DFT results

clean (0001) surface of cobalt, surface Co atom (bonded to 9 Co, and to C of the adsorbate; level with the adsorbate-free surface's top heavy atom; one of 2 alike) beside intact adsorbed C2H4, coverage 1.19 per nm² by r2SCAN on r2SCAN+rVV10 geometries -> Bader atomic charge q(Co) in the electronic ground state 0.07 e, QTAIM charge of Co in the presence of the core hole, including the hole's charge -0.04 e, spin magnetic moment localised on the cobalt site in the ground state (GS) 1.78 μB, site-resolved Co spin moment after core-hole creation 0.48 μB